Crystal	Symmetry	System	Method	Remark	E$_{vac}$ − E$_{CBM}$ [eV]
InNbO$_{3}$	-	neutral In$_{\mathrm{Nb}}$ in a sheet, 30-atom host supercell	HISS	doubtful	5.1
ScBiO$_{4}$(001) slab	P2/c	8.0 Å thin film	HISS	-	5.8
CsHg$_{2}$GaSe$_{4}$	-	(001) film, film thickness ~9 Å, plane indexed on the ordered lattice	HISS	-	3.5
SnAu$_{2}$F$_{8}$	-	sheet	r2SCAN	-	7.2